Q: What does PBEsol give for S_Ru at the Σ3 (112)[1-10] STGB in CsCl-type RuAl (1 solute atom per 0.87 nm²) (remark: not checked against measurements)?
A: The impurity segregation energy at the most favourable site with respect to a substitutional lattice site in bulk RuAl (negative = exothermic) is -1.00 eV.